Formula & Space group & Case & Theory & Remark & Result \\
\hline
Sc2Nb3Ge3 & Amm2 & As substituting for Ge (site 2 of 4), 1 in 12 & r2SCAN-L & - & density of states within about 0.4 eV of the Fermi level 0.535 states/eV per atom \\
Cd$_7$Se$_3$Te$_4$ & R3m, no. 160 & S incorporated on the Te sublattice ($\mathrm{S_{Te}}$) (site 1 of 4), site fraction 1/12 & LDA & - & computed gap between filled and empty levels 0.044 eV \\
Al$_2$Ga$_2$InP$_5$ & I$\bar{4}$m2, no. 119 & (100) face, 7.8 Å slab & LDA & - & ionization energy 5.48 eV \\
RuAsSe & P2$_1$, no. 4 & (100) face, 11.2 Å slab & HSE & - & ionization energy 5.47 eV \\
AlZr$_4$Ge$_7$ & C2, no. 5 & - & LDA & - & density of states within about 0.4 eV of the Fermi level 0.237 states/eV per atom \\
AlCo$_2$Si$_2$ & P$\bar{3}$m1, no. 164 & Pt incorporated on the Co sublattice ($\mathrm{Pt_{Co}}$), site fraction 1/12 & r²SCAN & - & density of states within about 0.4 eV of the Fermi level 0.274 states/eV per atom \\
AlCo$_2$YC & Cmcm, no. 63 & - & PET-OMat-S (machine-learned potential) & - & volume 13.8 Å³/atom \\
YSc3Al4N8 & Cm & neutral Sc vacancy (site 2 of 3), 64-atom cell, from the pure elements & HSE & doubtful: it includes the strain energy of another functional's geometry & defect formation energy 10.46 eV \\
Ta$_2$HfTe$_6$ & C2/m, no. 12 & isolated sheet, N = 2 layers & optPBE-vdW & - & cleavage energy 0.36 J/m2 \\
Ba3As & R-3m & - & HSE12s & - & computed band gap 0.00 eV \\
CrB-type scandium monosilicide & - & W incorporated on the Sc sublattice ($\mathrm{W_{Sc}}$), site fraction 1/14 & MS-PBEl & - & density of states within about 0.4 eV of the Fermi level 0.487 states/eV per atom \\
AgMg$_3$Ba$_4$ & P4/mmm, no. 123 & In incorporated on the Mg sublattice ($\mathrm{In_{Mg}}$) (14-fold site), site fraction 1/12 & HSE & doubtful & substitution energy -0.86 eV \\
Co$_3$V & P6$_3$/mmc, no. 194 & (0001) face, 6.0 Å slab & r²SCAN & doubtful & density of states within about 0.2 eV of the Fermi level 0.765 states/eV per atom; spin polarisation near the Fermi level -78.28 %; largest spin moment on one atom 1.762 μB \\
InNiSc$_2$ & P4/mmm, no. 123 & - & GGA-PBEsol & - & volume 18.5 Å³/atom \\
AuPd$_2$La & Pmma, no. 51 & - & GGA-PBEsol & - & density of states within about 0.2 eV of the Fermi level 0.305 states/eV per atom; shear modulus (Hill average) 33.56 GPa; Young's modulus (Hill average) 91.55 GPa; Poisson's ratio (Hill average) 0.364; longitudinal speed of sound in a polycrystal 3.703 km/s; transverse speed of sound in a polycrystal 1.712 km/s \\
Ti3Pd & Pm-3n & Ta substituting for Ti, 1 in 24 & HSE & - & density of states within about 0.4 eV of the Fermi level 0.838 states/eV per atom \\
Li2TeI6 & - & Se substituting for Te in a sheet, 1 in 7 & GGA-PBEsol & - & substitution energy 0.82 eV \\
silver orthosilicate & P4$_2$/n, no. 86 & In incorporated on the Si sublattice ($\mathrm{In_{Si}}$), site fraction 1/4 & r2SCAN+rVV10 & - & substitution energy 5.83 eV \\
MoCr & Fd-3m & (311) surface, 3.6 Å film & WC & doubtful: it includes the strain energy of another functional's geometry & surface energy 3.45 J/m2 \\
Pd6AuIn8 & R-3 & (10-11) surface, 12.5 Å film & r²SCAN & - & mean distance to the nearest neighbour 2.693 Å; distance between the film's outermost nuclei 11.26 Å; shortest distance between two atoms 2.617 Å \\
Co2Ni3Al2 & C2/m & - & GGA-PBEsol & - & net moment 0.44 μB/atom \\
Sc2TaNbGe2 & P-4m2 & - & vdW-DF-C09 & doubtful: it includes the strain energy of another functional's geometry & energy of formation -0.66 eV/atom \\
Pb$_2$SBr$_2$ & Cmcm, no. 63 & isolated sheet, N = 2 layers & HSE & - & computed band gap 2.70 eV \\
NiIr$_2$Fe & I$\bar{4}$m2, no. 119 & - & SevenNet-l3i5 (machine-learned potential) & - & energy of formation 0.00 eV/atom \\
AuCoLa$_2$C & P4/mmm, no. 123 & - & HSE & - & density of states within about 0.4 eV of the Fermi level 0.449 states/eV per atom; shear modulus (Hill average) 41.30 GPa; Young's modulus (Hill average) 109.0 GPa; elastic constant C11 178.5 GPa; elastic constant C12 54.55 GPa; elastic constant C13 41.88 GPa \\
In$_2$CS & P$\bar{4}$m2, no. 115 & - & AFQMC & - & cohesive energy 3.880 eV/atom \\
SrTaIr2Al & I-4m2 & - & r²SCAN & - & energy of formation -0.68 eV/atom \\
RuWHfC & P$\bar{6}$m2, no. 187 & neutral W interstitial ($\mathrm{W_{i}}$), 32-atom supercell, elemental reference states & vdW-DF-cx & doubtful: it includes the strain energy of another functional's geometry & defect formation energy 2.07 eV \\
ZrHfGe$_2$ & Pmc2$_1$, no. 26 & (010) face, 10.7 Å slab & r²SCAN & - & work function 3.81 eV \\
Ag3Al & P-6m2 & (11-20) surface, 4.3 Å film & AM05 & doubtful & density of states within about 0.2 eV of the Fermi level 0.543 states/eV per atom \\
ZnSnSSe & - & Ga incorporated on the Zn sublattice ($\mathrm{Ga_{Zn}}$) in a sheet, site fraction 1/9 & GGA-PBEsol & doubtful: the cell isn't fully relaxed & work function 3.95 eV \\
AuPd$_2$Ca$_3$ & Cmmm, no. 65 & neutral C at an interstitial site ($\mathrm{C_{i}}$), 24-atom supercell, elemental reference states & LDA & doubtful: it includes the strain energy of another functional's geometry & defect formation energy 1.76 eV \\